Computed values

Compound & Symmetry & System & Method & Remark & Result \\
\hline
tetragonal intermetallic NbIr$_2$ & No. 141 & (001) surface, 12.0 Å thick film & LDA (VWN) & - & electronic density of states near the Fermi level (within about 0.2 eV) 0.744 states/eV per atom \\
tetragonal intermetallic Ru$_4$AuAl$_5$ & No. 123 & (110) surface, 8.6 Å thick film & DFT-r2SCAN & - & electronic density of states near the Fermi level (within about 0.2 eV) 0.592 states/eV per atom \\
rhombohedral intermetallic Mg$_2$YPd$_4$Al & No. 166 & - & vdW-DF2 & - & electronic density of states near the Fermi level (within about 0.2 eV) 0.420 states/eV per atom \\
Ta4Nb5Rh & P4/mmm & (110) surface, 9.2 Å film & DFT-r2SCAN & - & electronic density of states near the Fermi level (within about 0.2 eV) 1.075 states/eV per atom \\
cubic Pd$_6$Zn$_2$B (palladium zinc boride) & No. 225 & (111) surface, 9.1 Å thick film & BEEF-vdW & doubtful & electronic density of states near the Fermi level (within about 0.2 eV) 0.249 states/eV per atom \\
tetragonal AsCo$_2$PSr & No. 107 & - & rMS-RPBEl & - & electronic density of states near the Fermi level (within about 0.2 eV) 0.640 states/eV per atom; DOS spin polarization near E$_F$ 37.63 %; largest single-site spin moment (m$_{max}$) 0.373 Bohr magnetons \\
A15 Mo & - & - & DFT-PBEsol & - & electronic density of states near the Fermi level (within about 0.2 eV) 0.570 states/eV per atom \\
cubic intermetallic TiCoNiZn & No. 216 & (110) surface, 6.1 Å thick film & DFT-PBEsol & - & electronic density of states near the Fermi level (within about 0.2 eV) 0.842 states/eV per atom \\
orthorhombic TaRhGe (tantalum rhodium germanide) & No. 62 & (010) surface, 3.8 Å thick film & DFT-PBEsol & - & electronic density of states near the Fermi level (within about 0.2 eV) 0.859 states/eV per atom \\
orthorhombic intermetallic BaPtZn$_3$ & No. 36 & (010) surface, 6.0 Å thick film & DFT-PBEsol & - & electronic density of states near the Fermi level (within about 0.2 eV) 0.572 states/eV per atom \\
monoclinic AgSe$_4$Te & No. 13 & (110) surface, 7.9 Å thick film & DFT-PBEsol & - & electronic density of states near the Fermi level (within about 0.2 eV) 0.446 states/eV per atom \\
RuIr3Co & - & (001) film, about 10 Å thick (on the ordered crystal's own axes), with Cu for the outermost Ir & DFT (LDA) & - & electronic density of states near the Fermi level (within about 0.2 eV) 1.359 states/eV per atom; DOS spin polarization near E$_F$ 3.84 %; largest single-site spin moment (m$_{max}$) 1.252 Bohr magnetons \\